ZnO [F-43m], neutral O interstitial, 32-atom cell, O-rich; DFT-LDA (remark: doubtful: it includes the strain energy of another functional's geometry); defect formation energy 1.4 eV
ZnCdHg2S4 [P-42m]; MACE-MPA-0 (machine-learned potential); volume 25 Å3/atom